Task: estimate the HISS result for interstitial carbon near the interfaces of SiO$_{2}$ with the two polar faces of 4H-SiC (model 3) (d = 1.5 Å on the 4H-SiC side of interface 1 with SiO$_{2}$, Si face (0001), bonding 2C+1Si (q = +2), 1C+3Si (q = -2)) (remark: one site in one model; shallow levels aren't counted; the defect moves or rebonds away from this site; its depth differs with its charge).
Answer: equilibrium defect charge at E$_{F}$ − E$_{V}$ = 0, referenced to the 4H-SiC valence band 2 e and equilibrium defect charge with E$_{F}$ aligned to the bottom of the conduction band of 4H-SiC -2 e